formula	symmetry	functional	remark	result
monoclinic ordered Sn$_{0.5}$Ge$_{0.5}$B$_{2}$O$_{3}$F$_{2}$	Cm	r2SCAN+rVV10	-	hole mass (harmonic mean over directions) 1.917 m_e; energy of mixing from SnB2O3F2 and GeB2O3F2 in the P31m structure 1.712 meV/atom
tetragonal Nb$_{2}$CoIrPb$_{2}$	P$\bar{4}$m2	DFT (LDA)	doubtful	hole mass (harmonic mean over directions) 0.362 m_e
trigonal BaTiP$_{2}$O$_{8}$	P$\bar{3}$	DFT-PBEsol	-	hole mass (harmonic mean over directions) 2.712 m_e; median energy of the optical transitions 8.586 eV
monoclinic ordered AgTe$_{0.5}$S$_{1.5}$	Cc	TPSS	doubtful	hole mass (harmonic mean over directions) 1.911 m_e